Formula & Space group & Method & Result \\
\hline
SnNb3S6 & P63/mcm & r²SCAN & interband ε2 (0.5 eV) 6.6; interband ε2 (0.75 eV) 4.3; interband ε2 (1 eV) 1.5; interband ε2 (1.25 eV) 0.64; interband ε2 (1.5 eV) 1.1; interband ε2 (2 eV) 8.6 \\
Y$_{2}$Pd$_{2}$Sn & Cmmm, orthorhombic & r²SCAN & interband ε2 (3 eV) 12; interband ε2 (5 eV) 8.8 \\
Y2Ni4ZnGe3 & P-4m2 & r²SCAN & interband ε2 (3 eV) 8.2; interband ε2 (5 eV) 7.6 \\
Au4InGaBi2 & P2/m & r²SCAN & interband ε2 (0.5 eV) 85; interband ε2 (0.75 eV) 60; interband ε2 (1 eV) 60; interband ε2 (1.25 eV) 36; interband ε2 (1.5 eV) 23; interband ε2 (2 eV) 14 \\
Mg$_{2}$Pd$_{5}$Au & Pbam, orthorhombic & r²SCAN & interband ε2 (0.5 eV) 63; interband ε2 (0.75 eV) 30; interband ε2 (1 eV) 19; interband ε2 (1.25 eV) 16; interband ε2 (1.5 eV) 16; interband ε2 (2 eV) 17 \\
Pd3HgH & Pm-3m & r²SCAN & interband ε2 (3 eV) 10; interband ε2 (5 eV) 4.3 \\
SrLaPd$_{2}$Ge$_{4}$ & Amm2, orthorhombic & r²SCAN & interband ε2 (0.5 eV) 53; interband ε2 (0.75 eV) 33; interband ε2 (1 eV) 22; interband ε2 (1.25 eV) 15; interband ε2 (1.5 eV) 14; interband ε2 (2 eV) 13 \\
Sc$_{4}$RuPd$_{2}$In & R-3m, rhombohedral & r²SCAN & interband ε2 (3 eV) 8.1; interband ε2 (5 eV) 10 \\
CaAuInGa & Cmc21 & r²SCAN & interband ε2 (0.5 eV) 34; interband ε2 (0.75 eV) 42; interband ε2 (1 eV) 33; interband ε2 (1.25 eV) 29; interband ε2 (1.5 eV) 24; interband ε2 (2 eV) 19 \\
Pt9Sn2Bi & P4/mmm & r²SCAN & interband ε2 (0.5 eV) 24; interband ε2 (0.75 eV) 25; interband ε2 (1 eV) 18; interband ε2 (1.25 eV) 15; interband ε2 (1.5 eV) 24; interband ε2 (2 eV) 44 \\
Ca$_{3}$Cu$_{2}$Sn$_{3}$ & Cmcm, orthorhombic & r²SCAN & interband ε2 (0.5 eV) 22; interband ε2 (0.75 eV) 20; interband ε2 (1 eV) 15; interband ε2 (1.25 eV) 14; interband ε2 (1.5 eV) 18; interband ε2 (2 eV) 20 \\
Ag$_{8}$ZnAl$_{4}$ & C2/m, monoclinic & r²SCAN & interband ε2 (3 eV) 8.4; interband ε2 (5 eV) 3.8 \\
Sc$_{2}$NiGa$_{8}$ & P4/mmm, tetragonal & r²SCAN & interband ε2 (3 eV) 17; interband ε2 (5 eV) 8.2 \\
Ti$_{4}$Ru & R-3m, rhombohedral & r²SCAN & interband ε2 (0.5 eV) 49; interband ε2 (0.75 eV) 39; interband ε2 (1 eV) 28; interband ε2 (1.25 eV) 24; interband ε2 (1.5 eV) 27; interband ε2 (2 eV) 29 \\
LaPd2GaSi & P4/nmm & r²SCAN & interband ε2 (0.5 eV) 92; interband ε2 (0.75 eV) 44; interband ε2 (1 eV) 24; interband ε2 (1.25 eV) 18; interband ε2 (1.5 eV) 15; interband ε2 (2 eV) 12 \\
Pt$_{5}$InP & P4/mmm, tetragonal & r²SCAN & interband ε2 (0.5 eV) 11; interband ε2 (0.75 eV) 22; interband ε2 (1 eV) 39; interband ε2 (1.25 eV) 49; interband ε2 (1.5 eV) 40; interband ε2 (2 eV) 28 \\